crystal & case & functional & remark & result \\
\hline
In-Zn-O in the amorphous phase (In:Zn at. ratio 2:1) & O atom (bonded to 3 In and 1 Zn; 3.48 Å from the defect) at an O vacancy holding one H (charge +1; as H on metal; the missing O was bonded to 3 In; nearest metals In at 2.0 Å, In at 2.3 Å, In at 3.4 Å, In at 3.6 Å and In at 3.8 Å) & DFT (r2SCAN) & such values missed their lab check; a learned potential made the glass & quadrupole coupling C_Q of ¹⁷O 2.17 MHz; field-gradient asymmetry η 0.89 \\
amorphous mixed oxide of indium, gallium and zinc in the atomic proportions 1:4:1 & O atom (bonded to 3 Ga; 3.12 Å from the defect) at an O vacancy (charge +2; the missing O was bonded to 1 In, 1 Ga and 1 Zn; nearest metals Zn at 2.2 Å, In at 2.4 Å, Ga at 2.7 Å, Ga at 3.2 Å and Ga at 3.8 Å) & LAK on r2SCAN geometries & such values missed their lab check; a learned potential made the glass & quadrupole coupling C_Q of ¹⁷O 4.90 MHz \\
amorphous mixed oxide of indium, gallium and zinc in the atomic proportions 1:2:1 & O atom (bonded to 2 Ga and 1 Zn; 3.94 Å from the defect) at interstitial H (charge -1; as a hydroxyl; nearest metals Ga at 2.5 Å, In at 2.7 Å, In at 3.0 Å, Ga at 3.1 Å and Zn at 3.1 Å) & DFT (r2SCAN) & such values missed their lab check; a learned potential made the glass; it may ionize in a larger cell; metals trap two of the electrons, and in HSE06 such forms are almost never as stable as charge +1 & quadrupole coupling C_Q of ¹⁷O 5.57 MHz; field-gradient asymmetry η 0.75 \\
Ga-Zn-O in the amorphous phase (Ga:Zn at. ratio 2:1) & O atom (bonded to 2 Ga and 1 Zn; 3.21 Å from the defect) at interstitial H (charge -1; as H on metal; nearest metals Ga at 1.6 Å, Zn at 1.8 Å, Ga at 2.9 Å, Ga at 3.2 Å and Zn at 3.2 Å) & DFT (r2SCAN) & such values missed their lab check; a learned potential made the glass; usually not the lowest form at this charge & quadrupole coupling C_Q of ¹⁷O 5.91 MHz; field-gradient asymmetry η 0.23 \\
amorphous mixed oxide of indium, gallium and zinc in the atomic proportions 3:2:1 & O atom (bonded to 3 In at 2.09 to 2.14 Å), defect-free quenched configuration #4 & DFT (r2SCAN) & such values missed their lab check; a learned potential made the glass & quadrupole coupling C_Q of ¹⁷O 4.79 MHz; field-gradient asymmetry η 0.48 \\
amorphous In-Ga oxide (In:Ga = 3:1) & O atom (bonded to 3 In and 1 Ga; 2.23 Å from the defect) at an O vacancy (charge +2; the missing O was bonded to 2 In and 2 Ga; nearest metals Ga at 2.2 Å, Ga at 2.3 Å, In at 2.3 Å, In at 2.4 Å and Ga at 3.6 Å) & HSE06 on r2SCAN geometries & such values missed their lab check; a learned potential made the glass & quadrupole coupling C_Q of ¹⁷O 2.92 MHz \\
In-Ga-O in the amorphous phase (In:Ga at. ratio 2:1) & O atom (bonded to 2 In and 1 Ga; 3.30 Å from the defect) at interstitial H (charge +1; as a hydroxyl; nearest metals Ga at 2.4 Å, In at 2.6 Å, Ga at 2.8 Å, Ga at 2.9 Å and In at 3.0 Å) & LAK on r2SCAN geometries & such values missed their lab check; a learned potential made the glass & quadrupole coupling C_Q of ¹⁷O 3.82 MHz \\
amorphous In-Zn oxide (In:Zn = 1:3) & O atom (bonded to 4 Zn; 3.00 Å from the defect) at interstitial H (charge +1; as a hydroxyl; nearest metals Zn at 2.2 Å, Zn at 2.3 Å, Zn at 2.5 Å, Zn at 2.7 Å and Zn at 2.7 Å) & DFT (r2SCAN) & such values missed their lab check; a learned potential made the glass & quadrupole coupling C_Q of ¹⁷O -1.21 MHz; field-gradient asymmetry η 0.64 \\
amorphous mixed oxide of indium, gallium and zinc in the atomic proportions 5:1:6 & O atom (neighbours Ga at 2.00 Å (which has 5 O), Zn at 2.01 Å (4 O), In at 2.06 Å (4 O), Zn at 2.06 Å (4 O); 1.72 Å from the defect) at an O vacancy (charge +2; the missing O was bonded to 2 In and 2 Zn; nearest metals Zn at 2.2 Å, In at 2.2 Å, Zn at 2.6 Å, In at 2.6 Å and Ga at 3.3 Å) & HSE06 on r2SCAN geometries & such values missed their lab check; a learned potential made the glass; the sign means little, as η is near 1 & quadrupole coupling C_Q of ¹⁷O 2.29 MHz; field-gradient asymmetry η 0.98 \\
amorphous mixed oxide of indium, gallium and zinc in the atomic proportions 10:1:1 & O atom (bonded to 4 In; 2.98 Å from the defect) at an O vacancy with one H 2.1 Å away (charge -1; as H on metal; the missing O was bonded to 3 In and 1 Zn; the metals nearest to the vacant site are In at 1.6 Å, In at 1.8 Å, Zn at 2.4 Å, In at 2.8 Å and In at 3.5 Å) & LAK on r2SCAN geometries & such values missed their lab check; a learned potential made the glass; it may ionize in a larger cell; metals trap two of the electrons, and in HSE06 such forms are almost never as stable as charge +1; the sign means little, as η is near 1 & quadrupole coupling C_Q of ¹⁷O -1.35 MHz \\
amorphous Ga-Zn oxide (Ga:Zn = 1:2) & O atom (bonded to 2 Ga and 2 Zn at 1.90 to 2.05 Å), defect-free, quenched sample 6 & HSE06 on r2SCAN geometries & such values missed their lab check; a learned potential made the glass & quadrupole coupling C_Q of ¹⁷O 2.74 MHz \\
Ga-Zn-O in the amorphous phase (Ga:Zn at. ratio 1:1) & O atom (neighbours Ga at 1.86 Å (which has 4 O), Zn at 1.93 Å (4 O), Ga at 1.96 Å (5 O); 3.63 Å from the defect) at an O vacancy holding one H (charge -1; as H on metal; the missing O was bonded to 2 Ga and 1 Zn; nearest metals Ga at 1.2 Å, Ga at 1.7 Å, Zn at 2.7 Å, Ga at 3.5 Å and Zn at 3.6 Å) & LAK on r2SCAN geometries & such values missed their lab check; a learned potential made the glass; metals trap two of the electrons & quadrupole coupling C_Q of ¹⁷O 5.54 MHz; field-gradient asymmetry η 0.33 \\
amorphous mixed oxide of indium, gallium and zinc in the atomic proportions 1:3:6 & O atom (bonded to 1 In and 3 Zn; 2.70 Å from the defect) at an O vacancy (charge 0; the missing O was bonded to 3 In and 1 Zn; nearest metals In at 2.0 Å, Zn at 2.4 Å, In at 2.5 Å, In at 2.5 Å and In at 3.0 Å) & LAK on r2SCAN geometries & such values missed their lab check; a learned potential made the glass; it may ionize in a larger cell & quadrupole coupling C_Q of ¹⁷O -2.17 MHz \\
Ga-Zn-O in the amorphous phase (Ga:Zn at. ratio 1:5) & O atom (bonded to 1 Ga and 3 Zn; 2.83 Å from the defect) at an O vacancy (charge +2; the missing O was bonded to 2 Ga and 1 Zn; nearest metals Zn at 2.3 Å, Ga at 2.9 Å, Ga at 2.9 Å, Zn at 3.0 Å and Zn at 3.2 Å) & DFT (r2SCAN) & such values missed their lab check; a learned potential made the glass; includes a lasting rearrangement of the glass & quadrupole coupling C_Q of ¹⁷O 3.82 MHz; field-gradient asymmetry η 0.50 \\
In-Ga-O in the amorphous phase (In:Ga at. ratio 1:5) & O atom (bonded to 1 In and 2 Ga; 3.05 Å from the defect) at an O vacancy (charge 0; the missing O was bonded to 3 Ga; nearest metals Ga at 1.5 Å, Ga at 1.6 Å, Ga at 2.1 Å, Ga at 3.3 Å and Ga at 3.4 Å) & HSE06 on r2SCAN geometries & such values missed their lab check; a learned potential made the glass; the sign means little, as η is near 1 & quadrupole coupling C_Q of ¹⁷O 3.79 MHz \\
Ga$_2$O$_3$ in the amorphous phase & O atom (bonded to 2 Ga at 1.84 to 1.90 Å), defect-free quenched configuration #6 & HSE06 on r2SCAN geometries & such values missed their lab check; a learned potential made the glass & quadrupole coupling C_Q of ¹⁷O -4.83 MHz \\